Task: estimate the LAK result for C$_{2}$HfTi [R$\bar{3}$m].
Answer: density of states N(E) averaged over approximately E$_{F}$ ± 0.4 eV 0.128 states/eV per atom

Task: estimate the LDA result for a neutral missing hafnium atom (VHf) in L12 HfIr$_{3}$ (32-atom cell).
Answer: density of states N(E) averaged over approximately E$_{F}$ ± 0.4 eV 0.891 states/eV per atom

Q: What does r²SCAN+D3(BJ) give for neutral antisite phosphorus on the nitrogen sublattice (PN) (site 1 of 3) in N$_{3}$Nb$_{3}$PTa [Pm] (32-atom cell) (remark: doubtful: the average over energy may be far from the value at the Fermi level itself, and can even change the other way)?
A: The density of states N(E) averaged over approximately E$_{F}$ ± 0.4 eV is 0.129 states/eV per atom.

Q: What does GGA-PBEsol give for ZnCuRh4O8 [F-43m]?
A: The density of states N(E) averaged over approximately E$_{F}$ ± 0.4 eV is 0.388 states/eV per atom and the energy of mixing ΔE$_{mix}$ (reference states: ZnRh$_{2}$O$_{4}$ and CuRh$_{2}$O$_{4}$, both in space group Fd$\bar{3}$m) is -2.061 meV/atom.

Task: estimate the GGA-PBE result for N substituting for S (4-fold site) in covellite CuS [P63/mmc] (16.7% N).
Answer: density of states N(E) averaged over approximately E$_{F}$ ± 0.4 eV 0.360 states/eV per atom

Q: What does GGA-PBE give for a neutral Nb-on-Mo antisite (site 2 of 3) in NbMo3S8 [Pmm2] (24-atom cell) (remark: doubtful)?
A: The density of states N(E) averaged over approximately E$_{F}$ ± 0.4 eV is 0.355 states/eV per atom.

Task: estimate the r²SCAN result for a neutral C vacancy (site 3 of 4) in MoSi3C4 [P3m1] (32-atom cell).
Answer: density of states N(E) averaged over approximately E$_{F}$ ± 0.4 eV 0.327 states/eV per atom

Task: estimate the r²SCAN+rVV10 result for Te$_{4}$TiZr [P2/m].
Answer: density of states N(E) averaged over approximately E$_{F}$ ± 0.4 eV 0.361 states/eV per atom